- monoclinic hafnium dioxide (P2_1/c), Ba at the Hf position neighboring Ta at the Hf position, charge -2, spin 1/2, about C1 symmetry, nucleus: Ba with 7 O at 2.36 to 2.59 Å, part of the defect, 3.35 Å from the atom with the most spin: HSE06 (remark: the isotropic part lacks core polarization) principal ¹³⁷Ba hyperfine value (smallest in size) -1.86 MHz, principal ¹³⁷Ba hyperfine value (middle in size) -3.01 MHz, principal ¹³⁷Ba hyperfine value (largest in size) -3.22 MHz